Task: estimate the PBE result for ZrHfSr2S2O4 (space group I4/m, tetragonal) (remark: doubtful).
Answer: reciprocal of the direction-averaged inverse hole effective mass 3.285 m0

Q: What does PBEsol give for ZnMgO2 (space group I212121, orthorhombic) (biaxially strained by -1% in the (100) plane)?
A: The a-axis length is 4.497 Å, the unit cell dimension b is 4.610 Å and the cell length c is 9.100 Å.

Q: What does r2SCAN give for the (11-20) surface plane of silver (Ag) (space group R-3m, rhombohedral) (5.7 Å thick film)?
A: The surface energy is 1.07 J/m².
In experiments on Ag (Fm-3m), the mean surface energy is 1.14 J/m².

Task: estimate the r²SCAN+rVV10 result for an atomically thin sheet of NbGaS2Se2 (space group Pm, monoclinic) (number of layers: 2) (remark: doubtful: the smearing may have much effect on the result).
Answer: valence band maximum below the vacuum level 5.50 eV

Task: estimate the PBE result for the (1 1 0) surface plane of zinc blende aluminum phosphide (space group F-43m, cubic) (3.9 Å thick film).
Answer: valence band maximum below the vacuum level 6.06 eV

Task: estimate the PET-OMAD-S (machine-learned potential) result for the neutral H interstitial (H_i) in orthorhombic tungsten phosphide (P-rich case, periodic cell with 32 atoms).
Answer: E_form 0.82 eV

Task: estimate the PBEsol result for Al2Hf4CN (space group P-3m1, trigonal).
Answer: density of states within about 0.2 eV of the Fermi energy 0.361 states/eV per atom

Q: What does PBEsol give for Cd2Ni3Ti3Si (space group Amm2, orthorhombic)?
A: The mean separation ⟨d⟩ between silicon and its 12 closest neighbors is 2.680 Å.

Q: What does LDA give for an atomically thin sheet of manganese phosphorus triselenide (MnPSe3) (space group R-3, rhombohedral) (1-layer) (remark: not the ground state)?
A: The work function φ is 4.84 eV.

Q: What does LDA give for the (11-20) surface plane of Ge3C (space group P3m1, trigonal) (7.1 Å thick film) (remark: doubtful)?
A: The density of states within about 0.2 eV of the Fermi energy is 0.106 states/eV per atom.

Q: What does LDA give for an atomically thin sheet of chromium triiodide (CrI3) (space group P3112, trigonal) (number of layers: 2)?
A: The valence band maximum below the vacuum level is 5.82 eV.

Task: estimate the PBE result for a substitutional O impurity at the Cl site (O_Cl) in Cu3TeS3Cl (space group R3m, rhombohedral) (doped at 1 in 4, biaxially strained by +0.8% in the (0001) plane).
Answer: substitution energy 0.56 eV

Q: What does SCAN give for the (010) surface of Al4P3As (space group Cm) (9.8 Å film)?
A: The valence band maximum below the vacuum level is 5.89 eV.

Q: What does PBEsol give for GeSi2N4 (space group R3m)?
A: The a-axis length is 5.581 Å and the cell length c is 13.74 Å.

Task: estimate the r²SCAN+D3(BJ) result for an atomically thin sheet of Hf3SSe3Te2 (space group Cm, monoclinic) (number of layers: 2).
Answer: electron affinity 4.83 eV

Task: estimate the PBE result for B1 cadmium oxide.
Answer: a-axis length 4.762 Å, density 7.901 g cm⁻³, mean nearest-neighbour (NN) spacing 2.381 Å and shortest interatomic distance d_min 2.381 Å
In experiments on CdO (Fm-3m), a = 4.695 Å (cubic) and the density is 8150 kg/m³, or 8.15 g/cm³ (cubic, 298 K).

Q: What does PBEsol+D3(BJ) give for an atomically thin sheet of 4H-tin disulfide (1-layer)?
A: The valence band maximum below the vacuum level is 6.83 eV.
When SnS2 (P-3m1) is measured, the ionisation energy is 6.54 eV.

Q: What does PBE give for the (1 0 0) surface plane of ZnCd2Te3 (space group Imm2, orthorhombic) (6.7 Å thick film) (remark: doubtful: it includes the strain energy of another functional's geometry)?
A: The surface energy is 0.30 J/m².

Q: What does LDA give for NiCoFe2 (space group Pmmm, orthorhombic)?
A: The total magnetic moment per atom is 1.14 Bohr magnetons per atom.

Q: What does r2SCAN give for the (0 1 0) surface plane of SnCuAg2 (space group P21/m, monoclinic) (4.6 Å thick film) (remark: doubtful: it includes the strain energy of another functional's geometry)?
A: The surface energy is 0.80 J/m².

Task: estimate the r2SCAN result for Ge substituting for Si in Ta2Si (space group Ibam) (under -1% of biaxial strain in the (100) plane, 1 in 8).
Answer: density of states within about 0.4 eV of the Fermi energy 0.521 states/eV per atom

Task: estimate the PBEsol result for the neutral Si vacancy (V_Si) (site 9 of 13) in GeSi13 (space group R3m, rhombohedral) (cell size N_atoms = 42).
Answer: total spin magnetic moment of the cell 0.100 Bohr magnetons and largest local spin magnetic moment μ_spin 0.010 Bohr magnetons

Q: What does HSE06+D4 give for Cu2LiNaO2 (space group Immm, orthorhombic) (remark: doubtful: it includes the strain energy of another functional's geometry)?
A: The ΔH_mix relative to LiCuO (I4/mmm) and NaCuO (I4/mmm) is 53.63 meV/atom.

Task: estimate the r2SCAN result for the (110) surface of TiZrN2 (space group P4/mmm) (6.6 Å film).
Answer: work function φ 2.28 eV